Calculations on Y3Pt2Ni3 (P-62m) with RPA@r2SCAN yield a formation energy per atom of -0.72 eV atom⁻¹.
With DFT-PBEsol, we obtain for Sc2V3Fe (P6_3/mmc) a lowest Γ-point phonon frequency excluding acoustic modes (imaginary reported as negative) of 26.90 cm-1.